crystal, symmetry, theory, remark, heat of formation [eV atom⁻¹], expt.
zinc tin nitride, R-3m, RPA@r2SCAN, -, 0.12, -
TaCoCuAl, F-43m, PBEsol, -, -0.30, -
hafnium gold boride Hf2AuB2, Cmmm, PBEsol, -, -0.80, -
cesium silver chloride Cs3Ag2Cl, P4/mmm, SCAN, doubtful: it includes the strain energy of another functional's geometry, -0.69, -
Nb4CN3, P2/m, BEEF-vdW, -, -0.95, -
wurtzite-kesterite AZTS, -, PBEsol+D3(BJ), -, -0.48, -
titanium molybdenum boride Ti2MoB2, P4/mbm, BEEF-vdW, -, -0.67, -
Ag-Cu-Sn compound AgCu2Sn2, P-6m2, PET-MAD-S 1.6 (machine-learned potential), -, 0.25, -
iridium silicide Ir3Si, I4/mcm, rSCAN, -, -0.39, formation enthalpy -36.7 kcal/mol (298 K)
lead cadmium sulfide Pb4CdS5, R-3m, PBEsol, -, -0.55, -
Nb-Zr-Mo compound NbZrMo4, F-43m, r2SCAN, -, -0.03, -
ordered AlP0.8Sb0.2, I-4, TPSS, -, -0.52, -
HfZrMo2Si2, Cm, optB88-vdW, doubtful: it includes the strain energy of another functional's geometry, -0.47, -
ordered Sn0.5Ge0.5, Cmc21, HSE06, doubtful: it includes the strain energy of another functional's geometry, 0.39, -
Li2CdZnP2, R3m, rSCAN, doubtful: it includes the strain energy of another functional's geometry, -0.59, -
CoAl5, P4/mmm, MACE-MPA-0 (machine-learned potential), -, -0.19, -
Fr2Li3I2Br3, C2/m, PET-MAD-S 1.6+D3(BJ) (machine-learned potential), -, -1.86, -
cesium copper gold bromide Cs2CuAuBr6, I4/mmm, PBEsol, -, -1.07, -
strontium gold antimonide Sr2AuSb, Fm-3m, PBEsol, -, -0.91, -
Pd-Cu-Sn compound PdCu2Sn4, R-3m, r2SCAN+rVV10, -, -0.13, -
In2B2PSb3, R3m, PBEsol, -, 0.28, -
Cu2PS4, I-42m, HSE06, doubtful: it relaxed to a cell whose proportions differ from the given one's by over 8%, -0.27, -
HfZr2Se3Te3, Cm, HSE06, doubtful: it includes the strain energy of another functional's geometry, -1.29, -
YPt2Al3, P6/mmm, PET-OMAD-S (machine-learned potential), -, -0.99, -